PBEsol predicts that a Zr_{Ti} center in intermetallic TiCuAl5 (No. 160) (1 out of 4) has a density of states within about 0.4 eV of the Fermi energy of 0.563 states/eV per atom.
OFR2 gives Cd substituting for Al in CaMgAl4 (F-43m) (3.12% Cd) a density of states within about 0.4 eV of the Fermi energy of 0.495 states/eV per atom.
r2SCAN predicts that Nb12SeS3 (Fm-3) has a density of states within about 0.4 eV of the Fermi energy of 0.525 states/eV per atom.
r2SCAN gives intermetallic RuIrCo (No. 107) a density of states within about 0.4 eV of the Fermi energy of 1.088 states/eV per atom, a spin polarization near EF of -14.89 % and a largest local magnetic moment (spin contribution) of 1.779 Bohr magnetons.
PBEsol gives Sr3CaHf4Sb8 (R-3m) a density of states within about 0.4 eV of the Fermi energy of 0.259 states/eV per atom and an enthalpy of mixing ΔH_mix from the R-3m end members CaHfSb2 and SrHfSb2 of 4.028 meV atom⁻¹.
HSE03 gives ordered SrGa0.5Al3.5 (No. 115) a density of states within about 0.4 eV of the Fermi energy of 0.223 states/eV per atom.
r2SCAN gives an As_{S} center in silver copper tin sulfide (Ag2CuSnS4) (No. 82) (25% As doping) a density of states within about 0.4 eV of the Fermi energy of 0.513 states/eV per atom.
PBEsol gives calcium tantalum arsenide (CaTaAs2) (No. 166) a density of states within about 0.4 eV of the Fermi energy of 0.438 states/eV per atom.
r2SCAN gives Y2Cu2Se (P-6m2) a density of states within about 0.4 eV of the Fermi energy of 0.570 states/eV per atom.
AM05 predicts that an Ir_{Rh} center in intermetallic RuRhAl2 (No. 225) (1 out of 8) (remark: doubtful) has a density of states within about 0.4 eV of the Fermi energy of 0.431 states/eV per atom.
r2SCAN gives Ti substituting for Mn in YMnCrSi2 (I-4m2) (1 in 5) a density of states within about 0.4 eV of the Fermi energy of 0.391 states/eV per atom, a spin polarization near EF of -24.21 %, a cell spin magnetic moment of 0.729 Bohr magnetons and a largest local magnetic moment (spin contribution) of 3.459 Bohr magnetons.
r²SCAN+rVV10 gives a Zn_{Zr} center in cobalt zirconium silicide (Co2ZrSi2) (No. 139) (1 out of 5) a density of states within about 0.4 eV of the Fermi energy of 0.460 states/eV per atom.